Simulation summary

When an N atom (bonded to 3 Ti at 2.13 to 2.16 Å and 2 Zr at 2.17 to 2.28 Å; 2.9 Å from the defect's centre; 1.3 Å outside the electrode's outer plane that the polarization points towards) at F on O's site (1.1 Å outside the electrode's outer plane that the polarization points towards) in a stack of orthorhombic Hf0.5Zr0.5O2 between TiN(111) electrodes is calculated with DFT (r2SCAN) (remark: one small model of the interface; includes a wider rearrangement of the stack; atoms move off their sites; the stack's own moments are left out), the ground-state net Bader charge on the nitrogen atom is -1.84 e.
When an N atom (in C4H12N2Sn; bonded to 2 C and Sn) of the adsorbed product of the step O-H* + O-Sn(NMe2)3* → (O)2Sn(NMe2)2* + HNMe2 (earlier: Sn(NMe2)4 binds at O-H and loses NMe2 as HNMe2) on hydroxylated rutile SnO2(110) with 4.7 terminal and 4.7 bridging OH per nm² (0.78 nm⁻² coverage) is calculated with r2SCAN on r2SCAN+rVV10 geometries (remark: the product may have lower forms), the net Bader charge of the nitrogen atom in the ground state is -1.30 e, the QTAIM charge of N in the presence of the core hole, including the hole's charge is -1.19 e and the number of electrons gained by the adsorbate on core-hole formation from Bader analysis, which overestimates the charge transfer is 0.20.
We ran r2SCAN on r2SCAN+rVV10 geometries on an N atom (in C6H6N; bonded to H and C, and to 2 La of the surface) of the adsorbed product of the step OH* + aniline → NHPh* + H2O on hydroxylated hexagonal La2O3(0001), with 10.0 OH per nm² (coverage 0.83 per nm²) (remark: one of several forms of this termination; the surface is metastable, as it has a lower form; the product may have lower forms; a little less sure, as it converged slowly) and found that its QTAIM charge of N in the presence of the core hole, including the hole's charge is -1.28 e and its number of electrons gained by the adsorbate on core-hole formation from Bader analysis, which overestimates the charge transfer is 0.20.
When an N atom (bonded to 2 C and Hf, and to Ga of the surface; one of 2 alike) of intact adsorbed Hf(NMe2)4 on bare (110) face of GaAs (0.74 nm⁻² coverage) is calculated with r2SCAN on r2SCAN+rVV10 geometries, the net Bader charge of the nitrogen atom in the ground state is -1.29 e, the QTAIM charge of N in the presence of the core hole, including the hole's charge is -1.22 e and the number of electrons gained by the adsorbate on core-hole formation from Bader analysis, which overestimates the charge transfer is 0.27.